Calculated properties

[r2SCAN] ordered Cs2S0.5Se0.5 (R-3m), oxygen substitutional on sulfur (OS), substitution level 1/4: unit-cell parameter a = 5.857 Å, cell parameter along the c axis = 27.95 Å, average bond length at the dopant site (8 nearest neighbors) = 3.410 Å, relative variation of the volume per atom = -3.060 %
[MS0] Cd4ZnSeTe4 (Cm), (010) surface, 8.9 Å film: E_vac − E_CBM = 3.8 eV